[PBEsol] SrPd6Bi in Cmmm, constrained to the CaPd6Bi lattice: mean nearest-neighbor separation = 2.817 angstrom, average Sr-site bond length (12 nearest neighbors) = 2.885 angstrom
[r2SCAN] Ge3Si6C in R3m, biaxially strained by +2% in the (0001) plane, cell otherwise fixed: mean nearest-neighbor separation = 2.265 angstrom, minimum distance from Si to its nearest neighbors = 1.913 angstrom, distance from Si to its farthest first-shell neighbor = 2.407 angstrom
[PBEsol] FeCu7 in I4/mmm, constrained to the FePd7 lattice: mean nearest-neighbor separation = 2.716 angstrom, average Cu-site bond length (12 nearest neighbors) = 2.724 angstrom
[r2SCAN] LiCo2SbSe4 in I-42m, -1.5% biaxial strain in the (001) plane, other dimensions held: mean nearest-neighbor separation = 2.344 angstrom, minimum distance from Sb to its nearest neighbors = 2.690 angstrom, distance from Sb to its farthest first-shell neighbor = 2.690 angstrom